Formula  Symmetry  Case  Theory  Remark  Result
α-Al2O3  R-3c  C on O's site next to Ge on Al's site, charge +1, spin 1, about C1 symmetry, nucleus: Al with 5 O at 1.79 to 1.99 Å and 1 C at 2.19 Å, 2.19 Å from the atom with the most spin  r2SCAN on HSE06 geometries  -  Voronoi spin population of the atom 0.060 electrons
monoclinic HfO2  P21/c  Lu on Hf's site next to interstitial Cu, charge -1, spin 1/2, about C1 symmetry, nucleus: Hf with 7 O at 2.08 to 2.30 Å and 1 Cu at 2.59 Å, 2.59 Å from the atom with the most spin  r2SCAN on HSE06 geometries  this charge is never the stable one  Voronoi spin population of the atom 0.159 electrons
wurtzite GaN  P63mc  Rh on Ga's site, charge +1, spin 1/2, about C1 symmetry, nucleus: Rh with 4 N at 1.95 to 2.00 Å, part of the defect and with the most spin  DD-PBE0 on HSE06 geometries  -  Voronoi spin population of the atom 0.559 electrons
zinc-blende GaP  F-43m  Ti(Ga) center, charge 0, spin 1/2, about D2 symmetry, nucleus: P with 4 Ga at 2.36 Å, 5.96 Å from the atom with the most spin, mean of 4 alike  DD-PBE0 on HSE06 geometries  -  Voronoi spin population of the atom -0.002 electrons
c-Si  -  Te(Si)–B(Si), charge 0, spin 1/2, about Cs symmetry, nucleus: Si with 4 Si at 2.36 Å, 4.5 Å from the atom with the most spin  PBEsol on HSE06 geometries  the cell is far too small for this state; sensitive to the k-mesh  Voronoi spin population of the atom 0.003 electrons
rutile (TiO2)  -  Tc(Ti) center, charge 0, spin 3/2, about D2h symmetry, nucleus: O with 2 Ti at 1.94 to 1.96 Å and 1 Tc at 1.99 Å, 1.99 Å from the atom with the most spin, mean of 4 alike  r2SCAN on HSE06 geometries  -  Voronoi spin population of the atom 0.089 electrons
bixbyite In2O3  Ia-3  Si(In)–Mg(In), charge +1, spin 1/2, on the In site with 6 O at a mean 2.18 Å and the In site with 6 O at a mean 2.19 Å, about C1 symmetry, nucleus: Si with 4 O at 1.66 to 1.70 Å, part of the defect, 2.81 Å from the atom with the most spin  PBEsol on HSE06 geometries  a lower, rearranged state exists  Voronoi spin population of the atom -0.004 electrons
sinoite (Si2N2O)  -  Ni(Si) center, charge -2, spin 1, about C1 symmetry, nucleus: Ni with 1 O at 1.88 Å and 3 N at 1.93 to 1.96 Å, part of the defect and with the most spin  r2SCAN on HSE06 geometries  -  Voronoi spin population of the atom 1.663 electrons
monoclinic ZrO2  P2_1/c  Vac(O)–Cl(O), charge +2, spin 1/2, on the O site with 3 Zr at a mean 2.09 Å and the O site with 3 Zr at a mean 2.09 Å, about C1 symmetry, nucleus: Zr with 5 O at 2.02 to 2.14 Å and 1 Cl at 2.43 Å, 3.61 Å from the atom with the most spin  HSE  -  Voronoi spin population of the atom 0.143 electrons; spin-up minus spin-down s occupation in the atom's PAW sphere 0.010 electrons; Np↑ − Np↓ in the atom's PAW sphere 0.003 electrons; d-projected spin magnetization within the atom's PAW sphere 0.060 electrons; f-projected spin magnetization within the atom's PAW sphere 0.001 electrons
3C-SiC  F-43m  Ni(Si) center, 3C polytype, charge +1, spin 1/2, about C3v symmetry, nucleus: Si with 4 C at 1.87 to 1.91 Å, 3.08 Å from the atom with the most spin, mean of 6 alike  DD-PBE0 on HSE06 geometries  -  Voronoi spin population of the atom 0.001 electrons
zinc-blende SiGe  -  Zn(Si) center, an ordered alloy, charge 0, spin 1, about C3v symmetry, nucleus: Ge with 4 Si at 2.40 to 2.41 Å, 3.91 Å from the atom with the most spin, mean of 6 alike  HSE  probably depends on the cell's size  Voronoi spin population of the atom 0.029 electrons; spin-up minus spin-down s occupation in the atom's PAW sphere 0.001 electrons; Np↑ − Np↓ in the atom's PAW sphere 0.019 electrons; d-projected spin magnetization within the atom's PAW sphere 0.001 electrons
ZrHfO4  Pc  W(Hf)–La(Zr), polar orthorhombic phase, Hf and Zr in alternate (001) planes, charge -3, spin 1, about C1 symmetry, nucleus: La with 8 O at 2.22 to 2.65 Å, part of the defect, 3.66 Å from the atom with the most spin  r2SCAN on HSE06 geometries  -  Voronoi spin population of the atom 0.011 electrons
zinc-blende InP  F-43m  Ga on P's site, charge 0, spin 1, about C3v symmetry, nucleus: In with 1 Ga at 2.54 Å and 3 P at 2.57 Å, 2.54 Å from the atom with the most spin  r2SCAN on HSE06 geometries  the ground state is unsure  Voronoi spin population of the atom 0.001 electrons
hexagonal La2O3  -  Vac(O)–Hf(La), charge -3, spin 1, on the O site with 4 La at a mean 2.39 Å, about Cs symmetry, nucleus: La with 7 O at 2.36 to 2.79 Å, 3.69 Å from the atom with the most spin  DD-PBE0 on HSE06 geometries  the ground state is unsure  Voronoi spin population of the atom 0.140 electrons
zircon-type HfSiO4  -  P(Si)–P(Si), charge -1, spin 1/2, about C1 symmetry, nucleus: Si with 4 O at 1.61 to 1.63 Å, 5.48 Å from the atom with the most spin  DD-PBE0 on HSE06 geometries  this charge is never the stable one  Voronoi spin population of the atom 0.001 electrons
beta-Ga2O3  C2/m  Vac(O)–Li(Ga), charge +1, spin 1/2, on the Ga site with 4 O at a mean 1.84 Å and the O site with 3 Ga at a mean 1.91 Å, about C1 symmetry, nucleus: Ga with 4 O at 1.83 to 1.89 Å, 1.89 Å from the atom with the most spin  DD-PBE0 on HSE06 geometries  -  Voronoi spin population of the atom -0.006 electrons
wurtzite AlN  P63mc  Ge on Al's site next to Hf on Al's site, charge -1, spin 1/2, about Cs symmetry, nucleus: Al with 4 N at 1.86 to 1.90 Å, 3.33 Å from the atom with the most spin, mean of 2 alike  PBEsol on HSE06 geometries  -  Voronoi spin population of the atom 0.008 electrons
rutile SnO2  P42/mnm  Tc on Sn's site, charge +1, spin 1, about C2h symmetry, nucleus: Sn with 6 O at 2.05 to 2.14 Å, 3.73 Å from the atom with the most spin, mean of 4 alike  DD-PBE0 on HSE06 geometries  -  Voronoi spin population of the atom 0.003 electrons
beta-Si3N4  -  Ag(i) center, charge -2, spin 1/2, about Cs symmetry, nucleus: Si with 4 N at 1.80 to 1.92 Å and 1 Si at 2.37 Å, with the most spin, mean of 2 alike  DD-PBE0 on HSE06 geometries  this charge is never the stable one  Voronoi spin population of the atom 0.187 electrons
diamond-cubic Ge  Fd-3m  Cr(Ge) center, at the measured lattice, charge 0, spin 1, about Td symmetry, nucleus: Ge with 3 Ge at 2.45 Å and 1 Cr at 2.48 Å, 2.48 Å from the atom with the most spin, mean of 4 alike  DD-PBE0 on HSE06 geometries  may be spin-contaminated  Voronoi spin population of the atom -0.122 electrons